{"compound": "BaBAsO5", "space_group": "P3121", "method": "DFT (r2SCAN)", "incompressibility [GPa]": 84}
{"compound": "La2Pt2O5", "space_group": "P42/m", "method": "DFT (r2SCAN)", "incompressibility [GPa]": 149}
{"compound": "ZrRhGe", "space_group": "F-43m", "method": "DFT (r2SCAN)", "incompressibility [GPa]": 150}
{"compound": "Mg2HfTe4", "space_group": "Cmmm", "method": "r²SCAN+rVV10", "incompressibility [GPa]": 39}
{"compound": "La3YTe6", "space_group": "R3", "method": "r²SCAN+rVV10", "incompressibility [GPa]": 44}
{"compound": "WNiP", "space_group": "P-62m", "method": "DFT (LDA)", "incompressibility [GPa]": 294}
{"compound": "Ca5AlSiSb", "space_group": "Ima2", "method": "DFT (r2SCAN)", "incompressibility [GPa]": 37}
{"compound": "Hf12Re5Os4Au5", "space_group": "Cmmm", "method": "DFT (r2SCAN)", "incompressibility [GPa]": 204}
{"compound": "ScCo16Si15", "space_group": "R3", "method": "DFT (r2SCAN)", "incompressibility [GPa]": 229}
{"compound": "CoTeSe", "space_group": "Pca21", "method": "DFT (r2SCAN)", "incompressibility [GPa]": 76}
{"compound": "CdBeSe2", "space_group": "Pna2_1", "method": "r²SCAN+rVV10", "incompressibility [GPa]": 66}
{"compound": "V19S36", "space_group": "P1", "method": "DFT (r2SCAN)", "incompressibility [GPa]": 40}